First-principles data

Task: estimate the BEEF-vdW result for a neutral Co vacancy (V(Co)) (next to 6 Co, 3 Ni and 3 Pd) in Co3PdNi2 in P-6m2, hexagonal (54-atom cell).
Answer: electronic DOS in a window of about ±0.4 eV centered on the Fermi energy 1.168 states/eV per atom, spin polarisation of the electronic states near the Fermi level -72.93 % and maximum spin magnetic moment on a single atom 1.823 Bohr magnetons

Task: estimate the GFN1-xTB (tight binding) result for a neutral Ge-on-C antisite (site 1 of 3) in Ge8Si5C3 in Cm (48-atom cell).
Answer: electronic DOS in a window of about ±0.4 eV centered on the Fermi energy 0.158 states/eV per atom

Task: estimate the mBEEF result for Au substituting for Pt in L12 TiPt3 in Pm-3m (1 in 24).
Answer: electronic DOS in a window of about ±0.4 eV centered on the Fermi energy 0.775 states/eV per atom

Q: What does HSE06 give for an Au atom occupying a Cu lattice site (Au(Cu)) (7-fold site) in SrHfCu4Al2 in P-6m2, hexagonal (1 in 16)?
A: The electronic DOS in a window of about ±0.4 eV centered on the Fermi energy is 0.353 states/eV per atom.